DFT results

When a (101)-oriented Y5NiAu4 surface (No. 123) (3.4 Å slab) is calculated with r²SCAN, the work function is 3.50 eV. We ran PBEsol on a (110)-oriented La5As4S surface (No. 139) (9.1 Å slab) and found that its work function is 3.20 eV.